Simulation summary

PET-OMAD-S (machine-learned potential) run on Al2CaSb2 (space group #166) finished: E_form = -0.41 eV/atom